DFT results

Q: What does DFT (LDA) give for tetragonal vanadium(III) oxyfluoride (P41212)?
A: The density of states within about 0.4 eV of the Fermi energy is 0.678 states/eV per atom, the spin polarisation in the vicinity of the Fermi level is 99.99 % and the largest local magnetic moment (spin contribution) is 2.135 μ_B.